With DFT-PBE, we obtain for cubic Ga3BIn in Pm-3m an atomic volume of 18.4 Å³/atom.
With DFT-PBEsol, we obtain for Mn2OTe in P3m1 a magnetic moment of 2.12 μB/atom.